DFT results

compound & space group & theory & N(E) within ~0.4 eV of EF [states/eV per atom] & spin polarisation of the electronic states near the Fermi level [%] & largest local magnetic moment (spin contribution) [Bohr magnetons] \\
\hline
Ni3Cu & No. 65 & DFT-PBEsol & 1.486 & -44.93 & 0.524 \\